DFT results

1. Sc in P6$_3$/mmc, #194, (0001) I3 (T2) stacking fault: RPBE on r2SCAN geometries (remark: not checked against measurements) fault energy per unit area 158 mJ/m²
2. an isolated pair of neutral Li and Ge atoms, lowest electronic state found, relative to the separate atoms: scalar-relativistic LDA (remark: not checked against measurements) potential energy of interaction with the atoms 1.3 Å apart 6.087 eV, potential energy of interaction with the atoms 1.4 Å apart 4.047 eV, potential energy of interaction with the atoms 1.5 Å apart 2.485 eV, potential energy of interaction with the atoms 1.6 Å apart 1.068 eV, potential energy of interaction with the atoms 1.8 Å apart -0.703 eV, potential energy of interaction with the atoms 2 Å apart -1.562 eV
3. monoclinic (P21/c) Hf0.5Zr0.5O2 with Ge on 6.25% of the cation sites, clamped to the polar phase's (001) plane at -1% biaxial strain, in its own lowest orientation, one quasi-random Hf15Zr15Ge2O64 cell: r²SCAN (remark: not checked against measurements) ⟨ε^S⟩, static relative permittivity 18.9, out-of-plane static dielectric constant (constant strain, long axis parallel to the film normal, twofold axis perpendicular to it) 16.1, mean high-frequency relative permittivity 4.71, lowest principal clamped static permittivity ε^S 15.9, intermediate principal static κ at fixed strain 20.4, maximum principal value of the clamped static dielectric tensor (constant strain) 20.6
4. PSG with a cation fraction P/(P + Si) of 1/9 (model Si$_{32}$P$_4$O$_{74}$), reaction Si-O + HF → Si-F + H-O of one molecule with one Si-O bond, initial state with the molecule next to one representative site: d(Si–O) = 1.61 Å, ∠Si–O–Si = 162°, attacked Si neighbors 4 O, leaving O neighbors 2 Si: r2SCAN+rVV10 (remark: the glass is a bond-switching model) partial charge of the attacked silicon from Bader analysis 3.28 e, Bader effective charge of the departing O atom -1.64 e, Bader charge of the molecule-derived F -0.80 e, Bader charge of the transferred hydrogen 0.76 e
5. dissociative (e,2e) ionization of gas-phase Si(SiH$_3$)Cl$_2$ to SiH$_3$⁺ and neutral SiCl$_2$: ωB97M-V//ωB97X-D3(BJ) (remark: not checked against measurements) 0 K thermochemical threshold energy 9.38 eV
6. clean Si(001)-(2×1), reaction SnCl2(g) → SnCl2* (addition to dangling bonds; the Sn atom bridges the two sites) at neighbouring atoms of two dimers in one row (bare Ge and bare Ge), 2.36 nm² supercell: rev-vdW-DF2//r2SCAN+rVV10 (remark: r2SCAN+rVV10 missed its lab check on barriers; a lower path may exist; other bonds change too; the saddle covers only part of the step; the saddle may be that of another motion) energy barrier measured from the adsorbed state 0.08 eV, ΔE$_{TS}$ with reactants at infinite separation as reference -2.04 eV
7. adatom of S on the S face on free-standing monolayer MoSSe (Janus 2H): rev-vdW-DF2 (remark: not checked against measurements) binding energy of the free neutral atom to the sheet (positive if bound) 2.13 eV
8. gallium zinc oxide (amorphous, 1 Ga per 1 Zn), Ga atom (neighbours O at 1.80, 1.83 and 1.87 Å; nearest metal Zn at 2.65 Å; 1.49 Å from the defect) with the most spin in its sphere at an O vacancy (charge +1; the missing O was bonded to 1 Ga and 2 Zn; nearest metals Ga at 1.5 Å, Zn at 2.1 Å, Zn at 2.2 Å, Ga at 2.9 Å and Ga at 3.2 Å): LAK on r2SCAN geometries (remark: not checked against measurements; a learned potential made the glass; the isotropic part lacks core polarization; this form is never the stable one in HSE06) a$_{iso}$ for ⁶⁹Ga 1123 MHz, principal value of A(⁶⁹Ga) with the smallest magnitude 1058 MHz, principal ⁶⁹Ga hyperfine coupling constant of intermediate magnitude 1065 MHz, largest-magnitude principal value of the ⁶⁹Ga hyperfine tensor 1246 MHz